At the harmonic transition-state theory on RPBE//rev-vdW-DF2 level, SiIN(CH3)2(a) → N(CH3)2(a) + SiI(a), Ti5Si3(0001), Si/Ti termination (remark: the program warned about an electronic state) shows a decadic logarithm of the forward rate coefficient in s⁻¹ at 200 °C of 2.5, a decadic logarithm of the forward rate coefficient in s⁻¹ at 300 °C of 4.4, a decadic logarithm of the forward rate coefficient in s⁻¹ at 400 °C of 5.8 and a log10 of the reverse reaction rate per site in s⁻¹ at unit coverages and 300 °C of 7.0.
According to harmonic transition-state theory on rev-vdW-DF2, Cu(P(CH3)3)* -> Cu* + P(CH3)3* on θ-CuAl2(101), Al/Cu terminated (remark: this method missed its lab check on barriers) has a decadic logarithm of the forward rate coefficient in s⁻¹ at 200 °C of 5.2, a decadic logarithm of the forward rate coefficient in s⁻¹ at 300 °C of 6.4, a decadic logarithm of the forward rate coefficient in s⁻¹ at 400 °C of 7.3 and a log10 of the reverse reaction rate per site in s⁻¹ at unit coverages and 300 °C of 8.9.